Simulation summary

With r2SCAN ΔSCF on r2SCAN+rVV10 geometries, we obtain for a C atom (bonded to 2 O and C) of intact adsorbed tBuCOOH on hydroxylated monoclinic ZrO2(-111) surface (4.5 bridging OH/nm²) (adsorption density 0.75 nm⁻²) (remark: its lab check passed, but had no case like this; at best metastable, as a reacted form is lower; less sure, as electrons probably drifted into a level that the hole pulls down) a core-level C 1s binding energy (from the vacuum level of the adsorbate-free surface, calibrated to one measured line) of 293.75 eV.

With PBEsol ΔSCF on r2SCAN+rVV10 geometries, we obtain for a C atom (bonded to 3 H and Si) of intact adsorbed SiMeCl3 on HfO2 (amorphous, 6.7 surface OH per nm²) (adsorption density 0.84 nm⁻²) (remark: its lab check passed, but had no case like this; one small patch, and a learned potential made the glass; at best metastable, as a reacted form is lower; a bond of the surface opens) a core-level C 1s binding energy (from the vacuum level of the adsorbate-free surface, calibrated to one measured line) of 289.06 eV.

With PBEsol ΔSCF on r2SCAN+rVV10 geometries, we obtain for a C atom (bonded to H, 2 C and Sc; C-C 1.42 Å, C-Sc 2.46 Å; one of 8 alike) of intact adsorbed Sc(MeCp)3 on (101)-oriented α-cristobalite SiO2 with a single-silanol surface concentration of 4.9 × 10¹⁴ cm⁻² (adsorption density 0.61 nm⁻²) (remark: its lab check passed, but had no case like this; partly dissociated, with a bond stretched by over 18%) a core-level C 1s binding energy (from the vacuum level of the adsorbate-free surface, calibrated to one measured line) of 289.23 eV.

Calculations on a C atom (in C8H20N2Si; bonded to 2 H, N and C; C-N 1.50 Å, C-C 1.52 Å; one of 2 alike) of reacted SiH2(NEt2)2 (split into C8H20N2Si (on O and Ru) and 2 × H (on Ru)) on Ru(0001)-(2×2) with 0.25 ML of O in hcp sites (adsorption density 0.57 nm⁻²) with r2SCAN ΔSCF on r2SCAN+rVV10 geometries (remark: its lab check passed, but had no case like this; other products may be lower) yield a core-level C 1s binding energy (from the Fermi level, calibrated to one measured line) of 285.40 eV.

Calculations on a C atom (bonded to H and 2 C) of intact adsorbed hexafluoroacetylacetone (enol) on pristine anatase TiO2(101) (adsorption density 0.86 nm⁻²) with PBEsol ΔSCF on r2SCAN+rVV10 geometries (remark: its lab check passed, but had no case like this; at best metastable, as a reacted form is lower) yield a core-level C 1s binding energy (from the vacuum level of the adsorbate-free surface, calibrated to one measured line) of 289.79 eV.

With PBEsol ΔSCF on r2SCAN+rVV10 geometries, we obtain for a C atom (in C2H6Ga; bonded to 3 H and Ga) of the adsorbed product of the step GaMe3 → GaMe2* + Me* on clean Ta(110) (adsorption density 0.81 nm⁻²) (remark: its lab check passed, but had no case like this; the product may have lower forms) a core-level C 1s binding energy (from the Fermi level, calibrated to one measured line) of 283.67 eV.

Calculations on a C atom (bonded to 2 C and Co) of intact adsorbed dicobalt hexacarbonyl tert-butylacetylene on pristine β-Si3N4(0001) (adsorption density 0.67 nm⁻²) with PBEsol ΔSCF on r2SCAN+rVV10 geometries (remark: its lab check passed, but had no case like this; the surface is metastable, as it has a lower form; partly dissociated, with a bond stretched by over 18%; at best metastable, as a reacted form is lower; a bond of the surface opens) yield a core-level C 1s binding energy (from the vacuum level of the adsorbate-free surface, calibrated to one measured line) of 288.64 eV.

Calculations on a C atom (bonded to H, C and S, and to Co of the surface; one of 2 alike) of intact adsorbed thiophene on clean Co(0001) (adsorption density 1.19 nm⁻²) with r2SCAN ΔSCF on r2SCAN+rVV10 geometries (remark: its lab check passed, but had no case like this; at best metastable, as a reacted form is lower) yield a core-level C 1s binding energy (from the Fermi level, calibrated to one measured line) of 284.46 eV.